Calculated properties

| Formula | Space group | System | Theory | Remark | Result |
|---|---|---|---|---|---|
| Al4PAsSb2 | Amm2 | neutral aluminum antisite on the antimony site, periodic cell with 48 atoms | DFT-PBEsol | doubtful | M_tot per cell 0.243 μ_B; highest spin moment of any atom 0.036 μ_B |
| Nb2Ta2As7P | P1 | - | PET-OMat-S (machine-learned potential) | - | Hill-averaged shear modulus G_H 78.19 GPa; Hill-averaged Young's modulus 192.4 GPa; maximum zone-centre vibrational frequency of the computational cell 304.3 1/cm; excess enthalpy over a mechanical mixture of Cm TaNbAs4 and Cm TaNbP4 10.17 meV per atom; Poisson's ratio (Voigt–Reuss–Hill average) 0.230; polycrystalline P-wave velocity 5.148 km s⁻¹ |
| Re2SSeTe2 | P-1 | - | MACE-MPA-0+D3(BJ) (machine-learned potential) | - | Hill-averaged shear modulus G_H 38.44 GPa; Hill-averaged Young's modulus 99.55 GPa; Poisson's ratio (Voigt–Reuss–Hill average) 0.295 |
| PtZr2Si2 | P4/mbm | (100)-oriented surface, 6.3 Å slab | hybrid DFT (HSE06) | - | E_vac − E_CBM 3.64 eV |
| In4PAs3 | R-3m | (11-20)-oriented surface, 7.9 Å slab | DFT-PBEsol | - | work function φ 4.75 eV |
| ThNa2As2 | P-3m1 | (10-11)-oriented surface, 17.2 Å slab | hybrid DFT (HSE06) | - | theoretical direct band gap 0.658 eV |
| BaTi2HfO6 | Pmn21 | - | DFT (r2SCAN) | - | highest spin moment of any atom 0.720 μ_B |
| La2Hf3O9 | I23 | neutral Hf vacancy, 28-atom cell | TASK | - | theoretical largest energy gap near the Fermi level 3.297 eV; theoretical electronic gap between occupied and empty levels 0.580 eV |
| Pt2Co4MoTa | Amm2 | neutral platinum antisite on the tantalum site, relative to the pure elements, supercell of 32 atoms | DFT-PBEsol | - | formation energy E_f 2.39 eV |
| Ti6CN3 | P21/m | - | hybrid DFT (HSE06) | doubtful: it includes the strain energy of another functional's geometry | formation energy per atom -1.36 eV atom⁻¹ |
| TaNbIn | I4mm | (100) surface, 8.7 Å film | r²SCAN+rVV10+SOC | - | DOS within ~0.2 eV of E_F 1.038 states/eV per atom |
| Na3Sr3Sb2Bi | P-62m | - | PET-OMat-S (machine-learned potential) | - | lowest q = 0 optical phonon frequency ν_opt (minus sign if imaginary) 54.66 1/cm |
| FeSbSe | P21/c | (100)-oriented surface, 11.3 Å slab | SCAN+rVV10 | doubtful: it includes the strain energy of another functional's geometry | E_surf 1.25 J/m2 |
| Sn2VBaF8 | P-1 | - | DFT (r2SCAN) | - | formation energy per atom -2.97 eV atom⁻¹ |
| HfZrS2Se2 | P21/m | sheet, 1 layer | rVV10 | - | formation energy per atom -1.40 eV atom⁻¹ |
| Sc4PS2 | Cmcm | - | DFT (r2SCAN) | - | cell volume per atom 18.8 Å3/atom |